DFT results

- surface Si vacancy on Si-terminated NbSi2(10-11) (C40 structure), surface atoms displaced to the lowest-energy structure found in the as-cut cell: RPBE (remark: not checked against measurements; its lowest form is 2 × Si vacancy plus Si adatom; this form of the face wouldn't be stable in equilibrium) E_f,eff (300 °C, stoichiometric bulk reference) 0.31 eV